Calculated properties

At the HSEsol level, Tl23CuMg4Cl32 (#65) shows a magnetization M of 0.00 μB/atom. At the DFT (r2SCAN) level, Cu2ZnGeTe3S (#8) shows a calculated energy band gap of 0.00 eV. At the r2SCAN+rVV10, at 300 K with vibrations level, V3Ga2N (#213) shows a r2SCAN volume at room temperature including vibrational effects of 11.78 Å³ per atom. At the HSE06, as a correction to r2SCAN+rVV10 level, K2ZnO2 (0 1 0) (#72) shows an ionisation energy (IE) of the most stable crystal face calculated with HSE06 of 3.41 eV and an EA (HSE06) of -0.41 eV. At the DFT (r2SCAN) level, Zr7TiPd16Ga8 (#225) shows a formation energy from the elements of -0.74 eV atom⁻¹. At the r2SCAN+U+rVV10 level, spinel ZnGa2O4 (Fd-3m) (no spin) shows a formation energy from the elements of -2.10 eV atom⁻¹. According to r2SCANh, Bi3ScO6 (#148) has a volume per atom of 16.0 Å³ per atom. At the hybrid DFT (HSE06) level, HgZn3S4 (#215) shows a hole Fermi surface complexity factor (HSE06) of 2.3, a hole mass mh along the lowest-mass direction with the HSE06 hybrid functional of 1.00 m_0, a mh* in the heaviest direction (HSE06) of 1.00 m_0, a minimum vertical separation between the two highest valence bands near the VBM (HSE06) of 0.00 eV, an assured p-type complexity factor at the HSE06 level of 2.3 and an assured hole density-of-states effective mass (HSE06) of 1.72 m_0. At the DFT (r2SCAN) level, Fe2Be3B (#194) shows a volume per atom of 8.1 Å³ per atom. At the vdW-DF-cx level, Sb4SiO4(PO4)2(SO4) (#8) (spin-restricted) shows a mass per unit volume of 4.37 g/cm³. At the DFT (r2SCAN) level, LaPd4P2 (#136) shows a bulk modulus K of 144 GPa. At the r2SCAN+rVV10 level, Na2Pd3O4 (#71) shows a volume per atom of 12.0 Å³ per atom.